crystal; space group; system; theory; remark; N(E) within ~0.4 eV of EF [states/eV per atom]
zirconium diphosphide; Pnma, no. 62; neutral zirconium vacancy, 24-site supercell; PBEsol; -; 0.270
ReMoS2Te2; Imm2, no. 44; arsenic incorporated on the sulfur sublattice (next to 2 Mo and 1 Re), with 12.5% arsenic; PBE; doubtful: the average over energy may be far from the value at the Fermi level itself, and can even change the other way; 0.471